{"formula": "VZn₂BiO₆", "sg": "P1̄, triclinic", "case": "temperature: 600, bands: hse06, doping: 19", "xc": "Boltzmann transport at a constant relaxation time (r²SCAN's bands fitted to HSE06's, with spin-orbit coupling)", "CRTA Seebeck coefficient α at 600 K for 10¹⁹ cm⁻³ electron doping [uV/K]": -585, "electron conductivity effective mass at 600 K and a carrier concentration of 10¹⁹ cm⁻³ [mₑ]": 5.37, "electron Fermi-surface complexity factor (carrier density 10¹⁹ cm⁻³, T = 600 K)": 0.8, "peak thermoelectric power factor (PF) for electrons at 600 K with a constant relaxation time of 10 fs [μW/(cm K²)]": 17.4, "doping-optimised n-type power factor along the most favourable axis at 600 K for a 10 fs scattering time [μW/(cm K²)]": 34.9, "ratio of the maximum n-type power factor along the best axis to the worst-axis power factor at the same carrier concentration and 600 K": 4.4}
{"formula": "Y2Rh3In", "sg": "P-3m1", "xc": "r²SCAN", "phonon-limited resistivity at 300 K along the most conductive direction (r2SCAN, with any spin-orbit correction) [micro-ohm cm]": 18.70}
{"formula": "Ni₇Si", "sg": "Fm3̄m, cubic", "xc": "phonons alone in PBEsol, with the spins held in order, at 300 K", "electronic mean free path ℓ (300 K, phonon scattering only) [nm]": 26.1, "resistivity due to electron-phonon scattering at 300 K [micro-ohm cm]": 8.57}
{"formula": "(130) LaGeH surface", "sg": "Cmcm, orthorhombic", "xc": "r²SCAN", "surface energy γ [J m⁻²]": 0.94}
{"formula": "Nb2GaC MAX phase", "sg": "P63/mmc", "xc": "phonons alone in r²SCAN, at 300 K", "electron mean free path λ at 300 K (r2SCAN, with any SOC correction) [nm]": 6.0, "phonon-limited electrical resistivity at 300 K (r2SCAN, including any spin-orbit correction) [micro-ohm cm]": 23.64}
{"formula": "Hf2Ni2Rh4B", "sg": "I4/mmm", "case": "(101) surface", "xc": "r²SCAN", "surface energy γ [J m⁻²]": 2.40}
{"formula": "Sn₂ZrO₆", "sg": "P3̄1m, trigonal", "xc": "r²SCAN+rVV10", "bulk modulus K [GPa]": 206}
{"formula": "zinc-blende GaAs", "sg": "F-43m", "observed": "linear thermal expansion coefficient 5.7 10⁻⁶/K (zincblende), Grüneisen parameter 0.72 (298 K)", "xc": "r²SCAN, quasi-harmonic to first order", "direction-averaged linear expansion coefficient αL(300 K) computed with the r2SCAN functional [ppm/°C]": 6.4, "linear thermal expansivity α averaged from 300 K to 1000 K using the r2SCAN meta-GGA [ppm/°C]": 7.0, "average Grüneisen parameter at 300 K (r2SCAN)": 0.816, "r2SCAN thermal pressure coefficient at 300 K [MPa/K]": 1.38}
{"formula": "In₂CdGeN₄", "sg": "I4̄2m, tetragonal", "xc": "r²SCAN's bands fitted to HSE06's (with spin-orbit coupling)", "HSE06+SOC band gap of the bands used [eV]": 1.30}
{"formula": "Zn₂SrO₃", "sg": "Immm, orthorhombic", "xc": "HSE06", "n-type Fermi surface complexity factor Nv*K* from HSE06": 1, "smallest principal electron effective mass (HSE06) [mₑ]": 0.30, "HSE06 electron effective mass along the heaviest direction [mₑ]": 0.34, "smallest HSE06-calculated vertical energy difference between the electron band and the next band near the CB edge [eV]": 2.97, "assured electron complexity factor (HSE06)": 1, "assured conduction-band density of states effective mass at the HSE06 level [mₑ]": 0.31}
{"formula": "Pb₂ZnCdAs₄", "sg": "I4̄, tetragonal", "xc": "HSE06+D3", "total magnetic moment per atom [μB per atom]": 0.00}
{"formula": "MgSnP2", "sg": "I-42d", "case": "temperature: 300, bands: hse06, doping: 18", "xc": "Boltzmann transport at a constant relaxation time (r²SCAN's bands fitted to HSE06's, with spin-orbit coupling)", "constant-τ Seebeck coefficient α (n-type, carrier concentration 10¹⁸/cm³, 300 K) [uV/K]": -272, "electron conductivity effective mass at n = 10¹⁸ cm⁻³ and 300 K [mₑ]": 0.18, "Nv*K* at 300 K and an electron density of 10¹⁸/cm³": 0.90, "peak thermoelectric power factor (PF) for electrons at 300 K with a constant relaxation time of 10 fs [μW/(cm K²)]": 9.1, "doping-optimised n-type power factor along the most favourable axis at 300 K for a 10 fs scattering time [μW/(cm K²)]": 10.9, "ratio of the maximum n-type power factor along the best axis to the worst-axis power factor at the same carrier concentration and 300 K": 1.0}